Crystal	Symmetry	Case	Functional	Remark	Result
amorphous Ga2O3	-	O atom (bonded to 3 Ga; 3.03 Å from the defect) at an O vacancy (charge +2; the missing O was bonded to 3 Ga; nearest metals Ga at 2.3 Å, Ga at 2.4 Å, Ga at 2.7 Å, Ga at 3.0 Å and Ga at 3.3 Å)	HSE06 on r2SCAN geometries	such values missed their lab check; a learned potential made the glass	nuclear quadrupole coupling constant C_Q of ¹⁷O 4.29 MHz
amorphous oxide with a metal composition of In:Ga:Zn = 2:2:1	-	O atom (bonded to 3 In; 2.62 Å from the defect) at interstitial H (charge -1; as H on metal; nearest metals In at 1.8 Å, In at 1.9 Å, Ga at 2.7 Å, Ga at 3.2 Å and In at 3.4 Å)	DFT-r2SCAN	not checked against measurements; a learned potential made the glass; usually not the lowest form at this charge; without the cell's charged background, about 0.2 eV higher per unit of positive charge; with the core hole its sign may differ	ΔEB(O 1s, initial state) with respect to the pristine-film O average -0.72 eV; initial-state O 1s core-level binding energy shift relative to the same atom in the defect-free structure -0.27 eV
hydroxyl-covered wurtzite-type ZnO(0001) bearing 5.6 bridge-bonded OH groups per square nanometer	-	surface Zn atom (bonded to 3 O; 1.6 Å below the adsorbate-free surface's top heavy atom; one of 2 alike) beside intact adsorbed aniline, coverage = 0.92/nm2	r2SCAN ΔSCF on r2SCAN+rVV10 geometries	the slab has an unscreened polarization field; a bond of the surface opens	core-hole screening contribution to the Zn 2p3/2 BE shift relative to the substrate signal -0.10 eV
the gas-phase reaction WF3Cl3 → WF2Cl3 + F	-	-	r2SCAN-D4//PBE0-D3(BJ)	-	BDE_298 430.5 kJ/mol
low-density non-crystalline InGaZnO4 (mass density 4.75 g/cm³)	-	O atom (neighbours Ga at 1.85 Å (which has 5 O), Ga at 1.90 Å (5 O), Ga at 1.91 Å (5 O)), melt-quench model no. 5, without defects	DFT-r2SCAN	not checked against measurements; a learned potential made the glass	ΔEB(O 1s, initial state) with respect to the pristine-film O average -0.30 eV
aqueous conversion of [Sr(H3SiO4)(H2O)6]⁺ (distorted dodecahedral, singlet, ligand bound by 1 O and 1 OH, protonated at O ×2 and coordinated O) to [Sr(H3SiO4)(H2O)6]⁺ (pentagonal bipyramidal, singlet, ligand bound by 1 O, protonated at O ×3)	-	ligand, in any protonation state: silicate	LC-ωPBE-D3(BJ)/SMD//B3LYP-D4 with no outer waters	not checked against measurements	standard free energy change ΔG° at 25 °C 9.1 kJ/mol
zinc-blende GaAs	F-43m	B on As's site, charge -2, no free-carrier scattering	HSE06 (partly with r2SCAN force constants) + T-matrix and Boltzmann transport	the same calculation in r2SCAN missed its lab check on dopants that give free carriers; the defect's scattering is probably a little low	lattice contribution to the thermal conductivity at 300 K with 1 × 10¹⁷ defects per cm³ 46.2 W/(m K); phononic thermal conductivity at 300 K with 1 × 10¹⁸ defects per cubic centimeter 45.9 W/(m K); 300 K lattice thermal conductivity at a defect density of 1E19 cm-3 44.0 W/(m K); lattice thermal conductivity κL (300 K, 1e20 defects/cm³) 34.2 W/(m K); phonon thermal conductivity at 300 K and a defect density of 1 × 10²¹ cm⁻³ 17.6 W/(m K)
pyrrole adsorbed on hydroxylated anatase TiO2(001), with 4.7 terminal OH per nm²	-	undissociated, 0.78 molecules/nm²	r2SCAN+rVV10	the real surface's reconstruction is left out	surface distortion energy 0.50 eV; adsorbate deformation energy 0.05 eV; E_int between the deformed adsorbate and surface -1.27 eV; nonlocal correlation contribution to the adsorption energy (dispersion) -0.36 eV
monoclinic HfO2(-111) with hydroxyl coverages of 2.3 OH/nm² (terminal) and 2.3 OH/nm² (bridging)	-	reaction O-Hf(NEtMe)3* → O-Hf(NEtMe)(NMeCHMe)* + HNEtMe (hydrogen transfer between ligands; following O-H* + Hf(NEtMe)4 → O-Hf(NEtMe)3* + HNEtMe; the grafted Hf is bonded to two O of the surface), lateral cell area of 1.31 nm²	r2SCAN+rVV10	not checked against measurements	E_act, measured from the start of the reaction coordinate 1.59 eV; ΔE‡_rev (adsorbed products) 0.43 eV; effective energy barrier including the desorption step (largest climb from any state to any later state) 2.36 eV
Si(111) with one H on each top Si atom	-	etch step (*Si)2SiBr2 + Br(g) → (*Si)SiBr3 + *Si• (Br• breaking the Si-Si back bond; once the site has reacted with 1 HBr), A = 1.15 nm² per surface cell	r2SCAN+rVV10	this method missed its lab check on barriers; its electronic state is in doubt; semilocal DFT tends to lower or remove radicals' barriers; the path was followed in a higher electronic state; the saddle covers only a later part of the step; without the halogen atom's spin-orbit coupling	apparent activation barrier relative to the separated reactants -0.79 eV
bare (111)-oriented iridium surface	-	Mg atom (bonded to 4 C, and to 3 Ir of the surface) of intact adsorbed MgCp2, coverage = 0.98/nm2	RPBE ΔSCF on r2SCAN+rVV10 geometries	not checked against measurements; partly dissociated, with a bond stretched by over 18%	core-level Mg 2p3/2 binding-energy shift (relative to Mg bonded to 10 C in gaseous MgCp2, after adding the adsorbate-free surface's work function) -0.80 eV
the gas-phase reaction [InH2F]2 → 2 InH2F	-	-	ωB97M-V//PBE0-D3(BJ)	not checked against measurements	dissociation enthalpy at 298 K 193.6 kJ/mol; reaction Gibbs free energy at 298 K and 1 bar 143 kJ/mol; reaction Gibbs free energy at 500 K and 1 bar 108 kJ/mol; reaction Gibbs free energy at 700 K and 1 bar 75 kJ/mol
single gas-phase pair of neutral Sb and La atoms	-	most stable electronic state found	scalar-relativistic r2SCAN	-	energy of the highest occupied orbital at an internuclear distance of 1.4 Å -2.60 eV; energy of the highest occupied orbital at an internuclear distance of 1.5 Å -2.75 eV; energy of the highest occupied orbital at an internuclear distance of 1.6 Å -3.12 eV; energy of the highest occupied orbital at an internuclear distance of 1.8 Å -2.78 eV; energy of the highest occupied orbital at an internuclear distance of 2 Å -3.31 eV; energy of the highest occupied orbital at an internuclear distance of 2.2 Å -3.17 eV
gaseous FeCp	-	name: (cyclopentadienyl)iron	ωB97X-D3(BJ)	a ground state's spin is unsure	energy of zero-point vibrations 2.271 eV
amorphous Al2O3 with 7.2 OH/nm²	-	reaction O-H* + SiH3Cl → O-SiH3* + HCl, slab cell with a surface area of 1.11 nm²	r2SCAN+rVV10	one patch of a glass that a learned potential made; other bonds change too; the slab has a lower form	length of the new Si-O bond in the product 1.61 Å
amorphous oxide with a metal composition of In:Ga:Zn = 1:3:6	-	In atom (neighbours O at 2.03, 2.14, 2.34 and 2.59 Å; H at 1.73 Å; nearest metal Zn at 3.16 Å; 1.73 Å from the defect) at an O vacancy holding one H (charge -1; as H on metal; the missing O was bonded to 1 In and 2 Zn; nearest metals Zn at 1.8 Å, In at 2.1 Å, Zn at 2.8 Å, Zn at 2.8 Å and Zn at 3.0 Å)	HSE06 ΔSCF on r2SCAN geometries	not checked against measurements; a learned potential made the glass; it may ionize in a larger cell; metals trap two of the electrons, and in HSE06 such forms are almost never as stable as charge +1; without the cell's charged background, about 0.2 eV higher per unit of positive charge	ΔBE(In 3d) relative to the In mean in the defect-free film 0.03 eV
clean TiN (100) facet	-	reaction Mo(cht)(CO)3 → C10H7MoO3* + H* (by C-H scission, on the surface's metal atoms; Mo(cht)(CO)3 = tricarbonyl(cycloheptatriene)molybdenum), 1.16 nm² supercell, gas pressure 10 Pa	transition-state theory on rev-vdW-DF2//r2SCAN+rVV10	this method missed its lab check on sticking probabilities; assumes that the H is carried off; the adsorbed molecule has a nearly broken bond; with estimated vibrations	log₁₀ of the net reaction rate per surface site (s⁻¹) at 150 °C, side reactions ignored -7.1; log₁₀ of the net reaction rate per surface site (s⁻¹) at 250 °C, side reactions ignored -3.4; log₁₀ of the net reaction rate per surface site (s⁻¹) at 350 °C, side reactions ignored -1.5; log₁₀ of the net reaction rate per surface site (s⁻¹) at 450 °C, side reactions ignored -1.6
gas-phase dissociative electron attachment e⁻ + Hf(EtCp)(NMe2)2 → Hf(NMe2)2⁻ + EtCp	-	-	PBE0-D3(BJ)//ωB97X-D3(BJ)	not checked against measurements	minimum energy thermochemically required for the reaction at 0 K 4.14 eV
rocksalt MgO	-	Mg-site Sr, charge state q = 0	DFT-HSE06	-	isotropic on-site force constant of Sr 20.3 eV/Å²
the transition state of the gas-phase ligand exchange SiCl(CH3)3 + SiH2Cl2 → SiCl2(CH3)2 + SiH2ClCH3	-	singlet path	ωB97X-D3(BJ)	-	Si···C separation in the nascent bond 2.01 Å; Mayer bond order of the incipient Si···C bond 0.72
aqueous [MoOF4(HF)]	-	distorted octahedral, singlet	ωB97M-V/SMD//B3LYP-D4 with no outer waters	-	WBO(Mo–F) 0.72; Wiberg bond order from Mo to HF 0.09; Wiberg index of the molybdenum–oxo bond 2.01
dissociation of an isolated RuO3F molecule into RuO3 and F⁻ upon capture of a free electron	-	-	r2SCAN-D4//ωB97X-D3(BJ)	not checked against measurements	minimum energy thermochemically required for the reaction at 0 K 0.23 eV
(110) face of CsCl-type IrAl with an isolated Ta adatom in each surface cell	-	lateral cell area of 101 Å²	PBEsol+SOC + Boltzmann transport	the same calculation in r2SCAN missed its lab check on pure metals; a wider cell would probably scatter more	1 − p, with p the Fuchs specularity parameter (0 for specular reflection) 0.387; ⟨Δρ·d⟩ per surface, average over current directions, thick film 16.81 μΩ cm nm; thickness-normalized surface resistivity contribution, Δρ·t per surface, thick film, [001] current direction 13.86 μΩ cm nm; thickness-normalized surface resistivity contribution, Δρ·t per surface, thick film, [1-10] current direction 19.67 μΩ cm nm; effective diffuse-scattering area per defect 19.7 Å²; resistivity-thickness product increment from surface defects, per unit areal density (1 nm⁻²), referenced to the clean surface 8.57 μΩ cm nm
4H-SiC	P63mc	vacancy of Si next to a vacancy of Si, on the hexagonal site of Si and the hexagonal site of Si, net spin 6 μB at charge -2 and 5 μB at charge -3, in a metastable form at charge -2	DFT-r2SCAN	the same atoms are lower as another defect; the spin is unsure; the pair isn't bound at some charges; such values missed their lab check	E(q = -2, Req of q = -3) − E(q = -2, Req of q = -2) 0.21 eV; HR factor, q = -2, starting at the q = -3 geometry 3.2; ħω_eff, charge state q = -2, along the -2/-3 configuration coordinate 50 meV; E(q = -3, Req of q = -2) − E(q = -3, Req of q = -3) 0.22 eV; HR factor, q = -3, starting at the q = -2 geometry 3.2; ħω_eff, charge state q = -3, along the -2/-3 configuration coordinate 51 meV